{"compound": "CePu₂O₄", "space_group": "No. 227", "method": "r²SCAN+U", "number of 5f electrons per plutonium atom in filled states": 5.3, "occupied Pu 5f band centre relative to E_F [eV]": -1.89, "number of 2p electrons per oxygen atom in filled states": 4.7, "occupied O 2p band centre relative to E_F [eV]": -5.65}
{"compound": "Fr2TlCoF6", "space_group": "Immm", "method": "r²SCAN+U", "number of 2p electrons per fluorine atom in filled states": 5.7, "F 2p-band center vs. VBM (occupied states) [eV]": -2.72}
{"compound": "LaCo₃Ga₂", "space_group": "No. 191", "method": "r²SCAN", "number of 4s electrons per gallium atom in filled states": 1.2, "occupied Ga 4s band centre relative to E_F [eV]": -7.02, "number of 4p electrons per gallium atom in filled states": 2.4, "occupied Ga 4p band centre relative to E_F [eV]": -3.26}
{"compound": "FeRhCu₂", "space_group": "No. 119", "method": "r²SCAN", "number of 3d electrons per iron atom in filled states": 6.5, "occupied Fe 3d band centre relative to E_F [eV]": -3.55, "number of 4d electrons per rhodium atom in filled states": 8.6, "occupied Rh 4d band centre relative to E_F [eV]": -2.71, "number of 3d electrons per copper atom in filled states": 9.7, "occupied Cu 3d band centre relative to E_F [eV]": -3.07}
{"compound": "CaSnN₂", "space_group": "No. 33", "method": "r²SCAN", "number of 5s electrons per tin atom in filled states": 1.0, "Sn 5s-band center vs. VBM (occupied states) [eV]": -7.82, "number of 5p electrons per tin atom in filled states": 1.2, "Sn 5p-band center vs. VBM (occupied states) [eV]": -2.70, "number of 2p electrons per nitrogen atom in filled states": 4.5, "N 2p-band center vs. VBM (occupied states) [eV]": -1.49}
{"compound": "AgH₄F₅", "space_group": "No. 88", "method": "r²SCAN", "number of 4d electrons per silver atom in filled states": 10, "Ag 4d-band center vs. VBM (occupied states) [eV]": -0.39, "number of 1s electrons per hydrogen atom in filled states": 0.3, "H 1s-band center vs. VBM (occupied states) [eV]": -7.80, "number of 2p electrons per fluorine atom in filled states": 5.6, "F 2p-band center vs. VBM (occupied states) [eV]": -4.53}
{"compound": "K₃VCl₇", "space_group": "No. 8", "method": "r²SCAN+U+rVV10", "number of 3p electrons per potassium atom in filled states": 6.0, "K 3p-band center vs. VBM (occupied states) [eV]": -11.80, "number of 3d electrons per vanadium atom in filled states": 3.3, "V 3d-band center vs. VBM (occupied states) [eV]": -2.62, "number of 3p electrons per chlorine atom in filled states": 5.5, "Cl 3p-band center vs. VBM (occupied states) [eV]": -1.70}
{"compound": "Na₂GeBr₄", "space_group": "No. 55", "method": "r²SCAN+rVV10", "number of 4s electrons per germanium atom in filled states": 2.0, "Ge 4s-band center vs. VBM (occupied states) [eV]": -6.01, "number of 4p electrons per germanium atom in filled states": 1.6, "number of 4p electrons per bromine atom in filled states": 5.5, "Br 4p-band center vs. VBM (occupied states) [eV]": -2.15}